Calculated properties

rev-vdW-DF2 predicts that monoclinic Ga2InSe3 (#8) has a ΔHf of -0.5 eV atom⁻¹. PBEsol gives Cu2InAlO4 (P-3m1) a Hill shear modulus of 49.79 GPa, a VRH Young's modulus of 135.0 GPa, a C11 of 211.9 GPa, a C12 of 94.83 GPa and a C13 of 107.5 GPa. PBEsol gives the orthorhombic ordered W0.5Mo0.5 (110) surface (#67) (7.7 Å thick) a mean nearest-neighbour distance of 2.570 Å, a film thickness measured between the outermost atomic centers of 6.072 Å and a shortest nearest-neighbor distance of 2.518 Å. rev-vdW-DF2 gives a sheet of orthorhombic B3P2N (#63) (1 layer thick) a cleavage energy of 0.4 J/m². PBE predicts that Li4Zn4AsP3 (P-43m) has a harmonic mean of the directional hole effective masses of 0.195 mₑ, a Hill shear modulus of 48.12 GPa, a VRH Young's modulus of 114.4 GPa, a largest normal-mode wavenumber at the simulation cell's Brillouin-zone center of 388.8 1/cm, an excess enthalpy over a mechanical mixture of F-43m LiZnAs and F-43m LiZnP of 3.949 meV per atom and a Poisson's ratio νH in the Hill approximation of 0.189. PBE gives the (100) surface of D023 ZrAl3 (I4/mmm) (10.0 Å film) (remark: doubtful: it includes the strain energy of another functional's geometry) a surface energy γ of 1.7 J/m². optB88-vdW predicts that orthorhombic Mo2WNbS8 (#25) has a density of states within about 0.4 eV of the Fermi energy of 0.241 states/eV per atom. PBEsol gives In at the Ge position (In(Ge)) (4-fold site) in gamma-germanium nitride (#227) (16.7% In doping) a unit-cell edge length a of 8.420 Å, a ⟨dNN⟩ (dopant site, 4-fold coordination) of 2.049 Å and a change in cell volume per atom of 7.112 %. r2SCAN predicts that the (100) surface of tetragonal CsO2 (I4/mmm) (6.7 Å film) has an E_vac − EF of 3.9 eV. SCC-DFTB (tight binding) predicts that the (110) surface of beta-tin Si (I41/amd) (21.9 Å film) has a surface energy γ of 1.1 J/m². As measured, Si (Fd-3m) has a surface energy of 1.81 J/m² (single crystal, (110) face, double cantilever beam). PBE predicts that the orthorhombic NiZrSi2 (100) surface (#31) (3.8 Å thick) has an E_vac − EF of 4.3 eV. PET-OMat-S (machine-learned potential) predicts that the cubic CsO4Cl (110) surface (8.6 Å thick) (remark: doubtful: the cell's symmetry or starting geometry may have kept it from a lower structure) has a surface energy γ of 0.1 J/m². PBE+D3(BJ) predicts that BiTaSe4 (P2/m) has a V/N of 25 Å^3/atom. PBE+D3(BJ) gives a sheet of monoclinic ZrHfS3Se (#8) (2-layer-thick film) a computed band gap of 0.7 eV. HSE06@PBE predicts that the (11-20) surface of delafossite AgAlO2 (R-3m) (4.4 Å film) has an EA of 3.6 eV. PBEsol predicts that the chalcopyrite In0.5Ga0.5P (110) surface (#122) (4.0 Å thick) has an ionisation energy of 5.5 eV. PBEsol gives the monoclinic PdRuGe2 (100) surface (#4) (9.7 Å thick) a mean nearest-neighbour distance of 2.503 Å, a film thickness measured between the outermost atomic centers of 7.955 Å and a shortest nearest-neighbor distance of 2.476 Å. PBE+D3(BJ) gives a sheet of 3R-WS2 (R3m) (3 layers) (remark: doubtful) an EA of 4.0 eV. PBE gives the pyrite-type zinc diselenide (110) surface (4.4 Å thick) an EA of 4.2 eV. PBE gives rhombohedral Al4NiPt3 (#146) (-0.5% biaxial strain in the (0001) plane ({111} of the parent cubic lattice)) (remark: doubtful) a density of states within about 0.4 eV of the Fermi energy of 0.189 states/eV per atom. LDA predicts that monoclinic Ge6SiC3 (#8) has a density of 5.541 g/cm^3, a mean nearest-neighbour distance of 2.047 Å, a unit-cell edge length a of 17.98 Å, a b lattice parameter of 3.458 Å, a lattice parameter c of 5.012 Å and a ∠(a, c) of the conventional cell of 106.0 °. PET-OMat-S (machine-learned potential) gives the (10-10) surface of CoAl (R-3m) (5.4 Å film) a surface energy γ of 1.7 J/m². PBE+D3 gives a sheet of AlGa5Se3S3 a ΔHf of -0.6 eV atom⁻¹. PBEsol gives triclinic AlGa10SbP12 (#1) an excess enthalpy over a mechanical mixture of Cm Ga5AlP6 and Cm Ga5SbP6 of 12.42 meV per atom.